Computed values

Compound & Case & Functional & Remark & Gibbs free energy at 25 °C of the upper point relative to the lower point (points taken from the ωB97M-V barrier) [kJ mol⁻¹] \\
\hline
the aqueous cleavage of the Si-O bond of Si(OH)F2-OSiH3 (a cluster model of SiO2) by water (helped by NH4⁺) & 3 further explicit waters, etchant at 1 mol/L, associative path & B3LYP-D4/C-PCM & this method missed its lab check & 52.8 \\
oxidation of the Ge–Si bond in the SiGe cluster model GeH$_{2}$(SiH$_{3}$)-SiH$_{3}$ by ClO⁻ in water & 3 further explicit waters, etchant at 1 mol/L, one-step oxidation & B3LYP-D4/C-PCM & this method missed its lab check; ωB97M-V's barriers for Ge and SiGe are far above those from measured etch rates & 56.1 \\